Simulation summary

| formula | experiment | theory | largest atomic moment [μB] | magnetisation [T] | lead of parallel spins over the best other order [meV per magnetic atom] |
|---|---|---|---|---|---|
| spinel magnesium ferrite | ordered moment = 3.89 μB (spinel, for Fe, Fe3+ on tetrahedral A site, 14 mol% Mg on A sites, neutron diffraction), saturation magnetisation = 0.14 T (spinel) | r2SCAN+U | 4.03 | 0.00 | -2.3 |